DFT results

Sr-Ca-Zn compound SrCa₂Zn₃ (space group P4/mmm, no. 123), (110) face, 10.4 Å slab
functional: optB88-vdW
workfunction: 3.15 eV